Simulation summary

formula, symmetry, case, theory, remark, result
LaAuO3, P21/m, "(100) surface, 7.6 Å film", r2SCAN+rVV10, -, E_surf 0.84 J m⁻²
Zr₄NiZn₃, "P4/mmm, #123", "Hg(Zn) (site 2 of 2), substituted fraction x = 1/12", r2SCAN+SOC, doubtful: it includes the strain energy of another functional's geometry, substitution energy E_sub 0.26 eV
monoclinic ZrO₂, "P2₁/c, #14", "Mo(Zr), substituted fraction x = 1/8", r²SCAN, -, substitution energy E_sub 5.67 eV
Mg₃V₂O₈, "R3̄m, #166", "(0001)-oriented surface, 13.7 Å thick film", HSE, -, ionization potential (IP) 7.87 eV
Pd4MnPt5Ni4, Amm2, -, r²SCAN, -, total magnetic moment per atom 0.69 μB/atom
YInZnS₃, "Cmcm, #63", "Cd(Zn), substituted fraction x = 1/6", HSE, doubtful: it includes the strain energy of another functional's geometry, substitution energy E_sub 0.68 eV
CuAlSe₂, "P4₂/m, #84", -, PET-MAD-S 1.6 (machine-learned potential), -, formation energy -0.63 eV/atom
Ca₂Cu₄ZnGe₃, "P4̄m2, #115", "Cᵢ[0], 30-atom supercell, referenced to the pure elements", vdW-DF2, doubtful: it includes the strain energy of another functional's geometry, defect formation enthalpy ΔH_f 3.15 eV